{"formula": "Sn2TiO4", "sg": "#135", "case": "(0 0 1) face", "xc": "HSE06, as a correction to r2SCAN+rVV10", "remark": "about 0.6 eV less on a face of like energy", "HSE06 ionization potential [eV]": 5.54, "E_vac − E_C (HSE06) [eV]": 3.62}
{"formula": "Cu15AgP16N32", "sg": "#82", "xc": "r2SCANh", "atomic volume [A^3/atom]": 10}